Calculated properties

- initially bare Al(111), after adsorbing 10.9 O per nm², reaction O(g) → O(surface), 0.83 nm² cell: r2SCAN+rVV10 (remark: this method missed its lab check) mean reaction energy (from zero up to this coverage) -7.82 eV